Calculated properties

gaseous CoS, name: cobalt monosulfide
functional: binary-encounter-Bethe (BEB) theory on G0W0 levels//ωB97X-D3(BJ)
remark: not checked against measurements
electron-impact total ionization cross section (TICS) at 10 eV: 0.380 Å²
electron-impact total ionization cross section (TICS) at 12 eV: 1.21 Å²
electron-impact total ionization cross section (TICS) at 15 eV: 2.49 Å²
electron-impact total ionization cross section (TICS) at 20 eV: 4.12 Å²
electron-impact total ionization cross section (TICS) at 30 eV: 6.27 Å²
electron-impact total ionization cross section (TICS) at 50 eV: 7.88 Å²